{"formula": "hexagonal CaZnSi(0001) slab", "sg": "P-6m2, hexagonal", "xc": "r2SCAN meta-GGA", "work function φ [eV]": 1.7}